r2SCAN+SOC predicts that LaPd4In2 [I4/mmm, No. 139] has a density of states within about 0.2 eV of the Fermi level of 0.438 states/eV per atom. DFT (LDA) predicts that a neutral Hg vacancy (site 3 of 3) in Cd3Hg3SeTe5 [Pmm2] (24-atom cell) has a theoretical gap between filled and empty levels of 0.000 eV. DFT-r2SCAN predicts that a Pb_Ru center in CsCl-type RuSi (6.25% Pb) has a lattice constant a of 2.954 Å, a mean distance from the doped site to its 8 nearest neighbours of 2.725 Å and a change in volume per atom of 4.409 %. DFT-HSE06 gives a neutral Zr vacancy (14-fold site) in Zr2Ga [P63/mmc] (36-atom cell, Ga-rich) (remark: doubtful: it includes the strain energy of another functional's geometry) a formation energy of 0.38 eV. DFT-HSE06 predicts that a Co_Ga center in wurtz-stannite AgCd2GaS4 (1 in 4) has a lattice constant a of 8.176 Å, a lattice constant b of 6.951 Å, a lattice constant c of 6.635 Å, a mean distance from the doped site to its 4 nearest neighbours of 2.252 Å and a change in volume per atom of -0.434 %. DFT-r2SCAN gives ScNiSn [Pnma, No. 62] a theoretical band gap of 0.00 eV. DFT-HSE06 gives an In_Zn center (site 1 of 3) in MgCdZn6S8 [P-42m, No. 111] (1 in 12) (remark: doubtful: it includes the strain energy of another functional's geometry) a substitution energy of 2.03 eV. DFT-PBEsol gives Zr2NbCo4Ge4 [Imm2, No. 44] a density of states within about 0.4 eV of the Fermi level of 0.703 states/eV per atom, a shear modulus (Hill average) of 96.18 GPa, a Young's modulus (Hill average) of 247.1 GPa, a highest zone-centre vibration of the computed cell of 313.2 cm⁻¹, an energy of mixing from Nb3Co4Ge4 and Zr3Co4Ge4 in the Immm structure of -10.85 meV/atom and a Poisson's ratio (Hill average) of 0.284. DFT-HSE06 gives AlYO3 [C2/m, No. 12] a formation energy of -3.40 eV per atom. As measured, AlYO3 (perovskite, Pnma) has a formation enthalpy of -1813.4 kJ/mol (298 K). v2-sregTM gives the (110) surface of YScIrNi [F-43m] (4.6 Å film) a work function of 3.19 eV. GW (G0W0 from r2SCAN) predicts that Ba5SrTi4O14 [Amm2, No. 38] has a theoretical band gap of 3.54 eV. DFT-r2SCAN gives Ti3MoC3N [R3m, No. 160] a volume of 10.0 Å³ per atom. DFT-PBEsol gives a neutral Co-on-P antisite (next to 2 Co, 4 Cr and 2 P) in CoCrP2 [Pmc21] (32-atom cell, from the pure elements) a formation energy of 3.11 eV. BEEF-vdW predicts that a Zr_Hf center in HfMoCr4 [F-43m, No. 216] (1 in 4) has a density of states within about 0.4 eV of the Fermi level of 1.147 states/eV per atom. DFT-HSE06 gives the (0001) surface of Ti6Sn2O [P-3m1] (14.2 Å film) a theoretical band gap of 0.00 eV. r2SCAN+D4 gives an atomically thin sheet of GaAlSe3 [Cmc21, No. 36] (3 layers) an ionization energy of 6.28 eV. DFT-PBEsol gives HfAuZn4 [P6/mmm, No. 191] a formation energy of -0.24 eV per atom. HSE12s predicts that Ti2ZnGa3 [P2/m, No. 10] has a density of states within about 0.4 eV of the Fermi level of 0.304 states/eV per atom. SOGGA gives a Nb3Ga2C(001) slab [P4132, No. 213] (8.8 Å film) (remark: doubtful: it includes the strain energy of another functional's geometry) a surface energy of 2.88 J/m². DFT (LDA) gives a SrAgCu2(11-20) slab [R3m, No. 160] (8.6 Å film) (remark: doubtful: it includes the strain energy of another functional's geometry) a surface energy of 1.26 J/m². OFR2 gives a Ti_Zr center (site 2 of 2) in CaZr3N4 [P63/mmc, No. 194] (1 in 18) a density of states within about 0.4 eV of the Fermi level of 0.259 states/eV per atom. mBEEF gives a neutral V_Ti center in TiAl2 [I4/mmm, No. 139] (27-atom cell, Ti-rich) (remark: doubtful: it includes the strain energy of another functional's geometry) a formation energy of 2.06 eV. HISS predicts that a NbMn4P2(001) slab [P42/mnm, No. 136] (7.2 Å film) has a density of states within about 0.4 eV of the Fermi level of 0.312 states/eV per atom. DFT-PBEsol gives HfZr2Ag [P4/mmm] an elastic constant C33 of 148.9 GPa, an elastic constant C44 of 74.70 GPa, a Poisson's ratio (Hill average) of 0.312, a longitudinal speed of sound in a polycrystal of 4.333 km/s, a transverse speed of sound in a polycrystal of 2.267 km/s and an elastic Debye temperature of 275.2 K.